AcB6 (space group Pm-3m, cubic) by the RPA on the volume (on r2SCAN's orbitals) => RPA equilibrium volume 10.55 Å³/atom
Sr2MgTeO6 (space group C2/m, monoclinic) by diffusion Monte Carlo on cohesion (with LDA's fixed nodes, against r2SCAN) => DMC correction to the cohesive energy -0.21 eV/atom